How well do first-principles methods describe NpPd5Al2 (I4/mmm)?

Band gap
- calculated, r2SCAN: 0.00 eV
- experiment: 0 eV (ZrNi2Al5 type, a metal, no gap)